BaSc2S3 (P-3m1), (11-20) surface, 5.7 Å film
functional: GGA-PBEsol
work function φ: 2.53 eV

PtNi3Al6 (P3m1), (11-20) surface, 8.1 Å film
functional: r²SCAN
work function φ: 4.77 eV